{"formula": "Ca2AgO3", "sg": "C2/c, monoclinic", "xc": "an independent-particle absorption spectrum (r2SCAN, shifted to HSE06's gap)", "calculated absorption onset offset E_onset − Eg [eV]": 0.02, "birefringence at 589 nm": 1.891, "RI at 589 nm": 1.06}
{"formula": "CaZr2O5", "sg": "P21/c", "xc": "an independent-particle absorption spectrum (r2SCAN, shifted to HSE06's gap)", "calculated absorption onset offset E_onset − Eg [eV]": 0.41, "birefringence at 589 nm": 0.034, "RI at 589 nm": 2.15}